DFT results

Task: estimate the RPBE result for Cu at the (21-31) twin boundary in hcp Ru (one solute atom per 0.93 nm²) (remark: the same calculation in r2SCAN missed its lab check).
Answer: segregation energy at the most stable site, relative to a substitutional site in bulk Ru (negative = favorable segregation) -0.64 eV